Formula & Case & Theory & Remark & Initial-state In 1s binding-energy shift (relative to its element's mean in the defect-free film) [eV] & Initial-state In 1s binding-energy shift (relative to the same atom without the defect) [eV] \\
\hline
amorphous InGaZnO_x (In/Ga/Zn molar ratio 2/1/2) & In atom (neighbours O at 2.06, 2.08, 2.10, 2.15 and 2.26 Å; nearest metal Zn at 3.05 Å; 2.67 Å from the defect) at interstitial H (charge +1; as a hydroxyl; nearest metals Zn at 2.5 Å, In at 2.6 Å, In at 2.7 Å, Zn at 2.9 Å and In at 3.1 Å) & r2SCAN & not checked against measurements; a learned potential made the glass; without the cell's charged background, about 0.2 eV higher per unit of positive charge; with the core hole its sign may differ & 0.08 & 0.20 \\